When Cd₂YNaTe₂Se₂ [P3̄m1] is calculated with r²SCAN+rVV10, the ΔHf is -1.2 eV/atom.

When OF₉P [P6₃] (element: O, hole: whole) is calculated with r²SCAN, with a whole hole, the O K-edge E0 (first inflection, FCH) is 536.7 eV, the O K-edge first-peak energy with a full core hole is 537.1 eV, the X-ray absorption cross section at the first maximum of the oxygen K edge in the full-core-hole approximation is 16.443 Mb and the energy of the strongest O K-edge peak (full core hole) is 537.1 eV.

We ran Boltzmann equation in the hybrid HSE06 on Zn₄GeSiS₄ [R3m] (temperature: 300) and found that its Tr(κph)/3 at room temperature at the HSE06 level is 23.7 W m⁻¹ K⁻¹, its lowest directional lattice thermal conductivity at room temperature from the Boltzmann transport equation with HSE06 is 22.35 W m⁻¹ K⁻¹, its lattice thermal conductivity anisotropy ratio κ_max/κ_min at room temperature (BTE, HSE06) is 1.09, its average phonon linewidth-to-frequency ratio at room temperature from the Boltzmann transport equation with HSE06 is 1.79 % and its relative weight of the Wigner coherence term in κ_lat at room temperature (BTE with the HSE06 hybrid functional) is 0.89 %.

When ordered Ta₀.₅Nb₀.₅N [P3m1] is calculated with r²SCAN, the computed band gap is 0.0 eV.